Simulation summary

N12 predicts that the (10-10) surface of YTaN2 in R-3m (3.7 Å film) (remark: doubtful: it includes the strain energy of another functional's geometry) has a surface energy σ of 2.18 J/m2.